Simulation summary

Selenium-site antimony (Sb_Se) in wurtzite ZnSe (doped at 1 in 18, biaxially strained by +2% in the (0001) plane) was studied in PBE, where its lattice constant a equals 4.131 Å, its lattice constant c equals 6.616 Å, its mean distance from the doped site to its 4 nearest neighbours equals 2.599 Å and its change in volume per atom equals 0.772 %.
Within r²SCAN, oxygen-site chlorine (Cl_O) (site 4 of 4) in Na2HPO4 (P21) (substituted fraction x = 1/16) is found to have a lattice constant a of 5.900 Å, a lattice constant b of 6.772 Å, a lattice constant c of 5.347 Å and a change in volume per atom of 7.725 %.